First-principles data

[PET-OMat-S+D3(BJ) (machine-learned potential)] Hf2ZrSnSe8 (space group P3m1), shear strain of +1.2% between the [11-20] and [0001] directions: strain energy per atom = 0.155 meV/atom, tangential stress = 0.168 GPa
[rMS-RPBEl] AlSb (space group P63/mmc), -2% biaxial strain in the (0001) plane (remark: doubtful): strain energy per atom = 3.633 meV/atom
[DFT (PBEsol)] molybdenum(VI) oxide (space group P6_3), biaxial ε∥ = -2.4%, (10-10) plane: strain energy per atom = 8.340 meV/atom, mean biaxial stress (tension positive) = -4.708 GPa
[DFT (PBEsol)] ordered CdS0.5Se0.5 (space group R3m), biaxial ε∥ = -1.5%, (0001) plane: strain energy per atom = 3.498 meV/atom, mean biaxial stress (tension positive) = -1.396 GPa
[GFN1-xTB (tight binding)] rock-salt TiN (space group Fm-3m), -1.2% biaxial strain in the (111) plane: strain energy per atom = 2.887 meV/atom, mean biaxial stress (tension positive) = -4.852 GPa
[vdW-DF3-opt1] InBiO4 (space group Cmmm), biaxial ε∥ = +1.5%, (001) plane: strain energy per atom = 3.629 meV/atom, mean biaxial stress (tension positive) = 2.984 GPa
[PET-OMAD-S (machine-learned potential)] Ge2Si (space group I-4m2), shear strain of +4.5% between the [001] and [110] directions: strain energy per atom = 7.517 meV/atom, tangential stress = 2.429 GPa
[DFT (PBEsol)] Sc3Pd2Ni (space group P4/mmm), -3% [110] uniaxial strain, lateral dimensions fixed (remark: doubtful): strain energy per atom = 8.562 meV/atom
[SevenNet-0+D3(BJ) (machine-learned potential)] KMgPCl6 (space group P312), +1.2% biaxial strain in the (10-10) plane: strain energy per atom = -45.17 meV/atom, mean biaxial stress (tension positive) = -0.134 GPa
[DFT-LDA] magnesium boron nitride (space group P4/mmm), biaxial ε∥ = +3%, (001) plane: strain energy per atom = 16.00 meV/atom, mean biaxial stress (tension positive) = 7.428 GPa
[SevenNet-l3i5 (machine-learned potential)] CuAl2-type Ta2Ni, biaxial ε∥ = +2%, (100) plane: strain energy per atom = 7.050 meV/atom, mean biaxial stress (tension positive) = 3.491 GPa
[r2SCAN meta-GGA] Si6CSn2Ge3 (space group C2), +1.6% (001) biaxial strain, out-of-plane dimension fixed: strain energy per atom = 6.746 meV/atom, mean biaxial stress (tension positive) = 3.147 GPa
[PET-MAD-S 1.6 (machine-learned potential)] cadmium telluride, +1% [111] uniaxial strain, lateral dimensions fixed: strain energy per atom = 0.533 meV/atom, tension-positive uniaxial stress = 0.537 GPa
[DFT (PBEsol)] AgInTe2O8 (space group C2/m), +3% (001) biaxial strain, out-of-plane dimension fixed: strain energy per atom = 10.15 meV/atom, mean biaxial stress (tension positive) = 3.196 GPa
[TM] tantala (space group Pmmn), biaxial ε∥ = -3%, (001) plane: strain energy per atom = 35.27 meV/atom, mean biaxial stress (tension positive) = -12.79 GPa
[optPBE-vdW] Hf2Sn3S10 (space group P-3m1), +5.4% shear strain between [11-20] and [0001]: strain energy per atom = 1.523 meV/atom, tangential stress = 0.372 GPa